Simulation summary

At the r2SCAN+rVV10 level, HfO$_2$ in the orthorhombic Pbcn structure with 3.12% Sr and 3.12% Mo substitution on the cation sublattice (stress-free, one quasi-random Hf30SrMoO64 cell) shows an effective CN of Sr of 6.3, a d$_{mean}$(Sr), bond length of 2.415 Å, an effective CN of Hf of 5.8, a d$_{mean}$(Hf), bond length of 2.081 Å, an effective CN of Mo of 5.3 and a d$_{mean}$(Mo), bond length of 1.899 Å. At the r2SCAN+rVV10 level, perovskite BaTiO3 with 6 Sr for Ba and 6 Hf for Ti in 8 formula units (one quasi-random cell, stress-free, space group Cc) (remark: not checked against measurements) shows an effective coordination number (ECN) of strontium of 9.7, a maximum displacement of strontium atoms from their ideal sites of 0.15 Å, an average bond length at the Hf sites of 2.072 Å, a length of the shortest bond to any hafnium atom of 2.042 Å, an effective coordination number (ECN) of hafnium of 6 and a maximum displacement of hafnium atoms from their ideal sites of 0.04 Å. At the r2SCAN+rVV10 level, perovskite (BaTiO$_3$)_8 containing 4 Ba-site Sr and 4 Ti-site Zr (one quasi-random cell, stress-free, space group P1) (remark: not checked against measurements) shows an effective coordination number (ECN) of strontium of 10.4, a maximum displacement of strontium atoms from their ideal sites of 0.22 Å, an average bond length at the Ti sites of 1.947 Å, a length of the shortest bond to any titanium atom of 1.821 Å, an effective coordination number (ECN) of titanium of 5.2 and a maximum displacement of titanium atoms from their ideal sites of 0.20 Å. At the r2SCAN+rVV10 level, perovskite SrTiO3 with 2 Ba for Sr and 2 Zr for Ti in 8 formula units (one quasi-random cell, stress-free, space group Cc) (remark: not checked against measurements) shows an effective coordination number (ECN) of strontium of 10.5, a maximum displacement of strontium atoms from their ideal sites of 0.18 Å, an average bond length at the Ti sites of 1.946 Å, a length of the shortest bond to any titanium atom of 1.837 Å, an effective coordination number (ECN) of titanium of 5.4 and a maximum displacement of titanium atoms from their ideal sites of 0.17 Å.